Calculated properties

Fe4 Ni15 Zn1 (P4/mmm) by DFT-r2SCAN => per-atom electron population of the occupied Fe(3d) states 6.6, mean energy of the filled iron 3d states measured from the Fermi level -3.75 eV, per-atom electron population of the occupied Ni(3d) states 8.8, mean energy of the filled nickel 3d states measured from the Fermi level -2.37 eV, per-atom electron population of the occupied Zn(3d) states 10, mean energy of the filled zinc 3d states measured from the Fermi level -7.33 eV